DFT results

The (Cl(Se) + In(Zn)) complex in zinc-blende ZnSe (#216) (q = 0, point group Cs) was studied in PBEsol at r2SCAN's lattice (remark: the structure may be metastable in r2SCAN), where its Cl–Zn separation averaged over 2 neighbours of the defect's chlorine atom (64-site supercell, single-k-point sampling) equals 2.364 Å.